Simulation summary

When calcium ferrite-type SrIn<sub>2</sub>O<sub>4</sub> (gap: HSE06, wavelength: 589, thickness: 500) is calculated with r²SCAN, the calculated Kane energy at the minimum direct band gap is 0.00 eV. We ran r²SCAN on LiInSi<sub>2</sub>O<sub>6</sub> clinopyroxene (gap: HSE06, wavelength: 589, thickness: 500) and found that its calculated Kane energy at the minimum direct band gap is 1.03 eV. When InO(OH) (space group Pmn2<sub>1</sub>, no. 31) (gap: HSE06, wavelength: 589, thickness: 500) is calculated with r²SCAN, the calculated Kane energy at the minimum direct band gap is 1.26 eV. When MgAl<sub>2</sub>O<sub>4</sub> spinel (gap: HSE06, wavelength: 589, thickness: 500) is calculated with r²SCAN, the calculated Kane energy at the minimum direct band gap is 12.28 eV. When baddeleyite (ZrO<sub>2</sub>) (gap: HSE06, wavelength: 589, thickness: 500) is calculated with r²SCAN, the calculated Kane energy at the minimum direct band gap is 0.54 eV. When CdInAlO<sub>4</sub> (space group Cmcm, no. 63) (gap: HSE06, wavelength: 589, thickness: 500) is calculated with r²SCAN, the calculated Kane energy at the minimum direct band gap is 0.00 eV. We ran r²SCAN on Al<sub>2</sub>MoO<sub>6</sub> (space group P4<sub>2</sub>/mnm, no. 136) (gap: HSE06, wavelength: 589, thickness: 500) and found that its calculated Kane energy at the minimum direct band gap is 0.00 eV. We ran r2SCAN+rVV10 on Rb<sub>4</sub>MgCl<sub>6</sub> (space group R-3c, no. 167) (gap: HSE06, wavelength: 589, thickness: 500) and found that its calculated Kane energy at the minimum direct band gap is 3.87 eV. When Ag<sub>3</sub>AsSe<sub>4</sub> (space group Pmn2<sub>1</sub>, no. 31) (gap: HSE06, wavelength: 589, thickness: 500) is calculated with r²SCAN, the calculated Kane energy at the minimum direct band gap is 1.01 eV. When Bi12FeTa3O28 (space group P1) (gap: HSE06, wavelength: 589, thickness: 500) is calculated with r²SCAN, the calculated Kane energy at the minimum direct band gap is 0.07 eV. When Ni<sub>2</sub>SiO<sub>4</sub> spinel (gap: HSE06, wavelength: 589, thickness: 500) is calculated with r2SCAN+U, the calculated Kane energy at the minimum direct band gap is 0.00 eV. When double perovskite Sr<sub>2</sub>FeWO<sub>6</sub> (gap: HSE06, wavelength: 589, thickness: 500) is calculated with r2SCAN+U, the calculated Kane energy at the minimum direct band gap is 0.00 eV.